Simulation summary

4H-carborundum (space group #186), W substituting for Si (W_Si), 4H polytype, quasi-cubic (k) Si site, neutral, 2 unpaired electrons, averaged over directions by HSE06 (partly with r2SCAN force constants) + T-matrix and Boltzmann transport (remark: the same calculation in r2SCAN missed its lab check; leaves out scattering by the defect's spin or reorientation; rough, as it's largely extrapolated to long waves; from a small supercell, whose images affect the defect strongly) => κph (T = 300 K, n_def = 1 × 10²¹ cm⁻³) 38.2 W m-1 K-1
IGZO (space group #160), H substituting for O (H_O), ordered model, (1 Ga + 3 Zn)-coordinated O site, charge +1, no free-carrier scattering, 1e20 defects/cm³, averaged over directions by HSE06 (partly with r2SCAN force constants) + T-matrix and Boltzmann transport (remark: the same calculation in r2SCAN missed its lab check on dopants that give free carriers; the real, disordered material conducts heat much less well) => κ_lat at 300 K with the defects modeled as pure mass disorder 25.3 W m-1 K-1
beta-gallia, C substituting for O (C_O), threefold (two tetrahedral Ga neighbors) O site, neutral, C relaxed off the site, 1e20 defects/cm³, averaged over directions by PBEsol (partly with r2SCAN force constants) + T-matrix and Boltzmann transport (remark: the same calculation in r2SCAN missed its lab check) => κ_lat at 300 K with the defects modeled as pure mass disorder 16.9 W m-1 K-1, lattice thermal conductivity at 300 K with defect scattering from force-constant changes only 15.0 W m-1 K-1
carbon (space group #227), substitutional Au impurity (Au_C), neutral, 3 unpaired electrons, 1e20 defects/cm³ by PBEsol (partly with r2SCAN force constants) + T-matrix and Boltzmann transport (remark: the same calculation in r2SCAN missed its lab check; leaves out scattering by the defect's spin or reorientation; from a small supercell, whose images affect the defect strongly) => lattice thermal conductivity κL at 300 K for a boundary mean free path of 20 nm 64.1 W m-1 K-1, lattice thermal conductivity κL at 300 K for a boundary mean free path of 100 nm 175 W m-1 K-1, lattice thermal conductivity κL at 300 K for a boundary mean free path of 1000 nm 330 W m-1 K-1
α-Al2O3 (space group R-3c), In on Al's site, charge -2, In relaxed off the site, no free-carrier scattering, 1e20 defects/cm³, averaged over directions by HSE06 (partly with r2SCAN force constants) + T-matrix and Boltzmann transport (remark: the same calculation in r2SCAN missed its lab check on dopants that give free carriers; may not be converged in the phonon mesh) => κ_lat at 300 K with the defects modeled as pure mass disorder 29.0 W m-1 K-1
2H-aluminium nitride, P interstitial (P_i), charge -1, no free-carrier scattering, averaged over directions by r2SCAN + T-matrix and Boltzmann transport (remark: this method missed its lab check on dopants that give free carriers; the defect's scattering is probably a little low; rough, as it's largely extrapolated to long waves) => κph (T = 300 K, n_def = 1 × 10²¹ cm⁻³) 23.9 W m-1 K-1
zinc-blende GaAs (space group F-43m), Ag on Ga's site, charge -2, no free-carrier scattering, 1e20 defects/cm³ by r2SCAN + T-matrix and Boltzmann transport (remark: this method missed its lab check on dopants that give free carriers; the defect's scattering is probably a little low) => lattice thermal conductivity at 300 K with defect scattering from force-constant changes only 26.4 W m-1 K-1
zinc-blende indium monoarsenide, Si substituting for In (Si_In), charge +1, no free-carrier scattering, 1e20 defects/cm³ by HSE06 (partly with r2SCAN force constants) + T-matrix and Boltzmann transport (remark: the same calculation in r2SCAN missed its lab check on dopants that give free carriers; the defect's scattering is probably a little low) => lattice thermal conductivity at 300 K with defect scattering from force-constant changes only 22.0 W m-1 K-1
boron nitride (space group #216), F substituting for N (F_N), charge +2, no free-carrier scattering, 1e20 defects/cm³ by PBEsol (partly with r2SCAN force constants) + T-matrix and Boltzmann transport (remark: the same calculation in r2SCAN missed its lab check on dopants that give free carriers; the defect's scattering is probably a little low) => lattice thermal conductivity at 300 K with defect scattering from force-constant changes only 469 W m-1 K-1
wurtzite gallium mononitride, Zr substituting for Ga (Zr_Ga), charge +1, no free-carrier scattering, averaged over directions by PBEsol (partly with r2SCAN force constants) + T-matrix and Boltzmann transport (remark: the same calculation in r2SCAN missed its lab check on dopants that give free carriers; the defect's scattering is probably a little low; from a small supercell, whose images affect the defect strongly) => lattice thermal conductivity (LTC) with 1 × 10^17 defects/cm^3 at T = 300 K 224 W m-1 K-1, phonon thermal conductivity at 300 K and a defect density of 1 × 10¹⁸ cm⁻³ 223 W m-1 K-1, lattice thermal conductivity at 300 K for a defect concentration of 1 × 10¹⁹ cm⁻³ 209 W m-1 K-1, κL at 300 K with 1 × 10²⁰ defects/cm³ 145 W m-1 K-1, κph (T = 300 K, n_def = 1 × 10²¹ cm⁻³) 55.9 W m-1 K-1
β-trisilicon tetranitride, H interstitial (H_i), charge -1, no free-carrier scattering, 1e20 defects/cm³, averaged over directions by HSE06 (partly with r2SCAN force constants) + T-matrix and Boltzmann transport (remark: the same calculation in r2SCAN missed its lab check on dopants that give free carriers; the defect's scattering is probably a little low; this method makes the pure crystal's conductivity far too high) => lattice thermal conductivity κL at 300 K for a boundary mean free path of 20 nm 21.0 W m-1 K-1, lattice thermal conductivity κL at 300 K for a boundary mean free path of 100 nm 47.2 W m-1 K-1, lattice thermal conductivity κL at 300 K for a boundary mean free path of 1000 nm 93.5 W m-1 K-1
zinc-blende gallium monophosphide (space group #216), Si substituting for Ga (Si_Ga), charge +1, no free-carrier scattering, 1e20 defects/cm³ by PBEsol (partly with r2SCAN force constants) + T-matrix and Boltzmann transport (remark: the same calculation in r2SCAN missed its lab check on dopants that give free carriers; the defect's scattering is probably a little low) => lattice thermal conductivity κL at 300 K for a boundary mean free path of 20 nm 6.89 W m-1 K-1, lattice thermal conductivity κL at 300 K for a boundary mean free path of 100 nm 16.5 W m-1 K-1, lattice thermal conductivity κL at 300 K for a boundary mean free path of 1000 nm 38.7 W m-1 K-1
zinc-blende boron monophosphide, Ru substituting for B (Ru_B), charge +1, no free-carrier scattering by r2SCAN + T-matrix and Boltzmann transport (remark: this method missed its lab check on dopants that give free carriers) => lattice thermal conductivity (LTC) with 1 × 10^17 defects/cm^3 at T = 300 K 465 W m-1 K-1, phonon thermal conductivity at 300 K and a defect density of 1 × 10¹⁸ cm⁻³ 426 W m-1 K-1, lattice thermal conductivity at 300 K for a defect concentration of 1 × 10¹⁹ cm⁻³ 317 W m-1 K-1, κL at 300 K with 1 × 10²⁰ defects/cm³ 147 W m-1 K-1, κph (T = 300 K, n_def = 1 × 10²¹ cm⁻³) 44.3 W m-1 K-1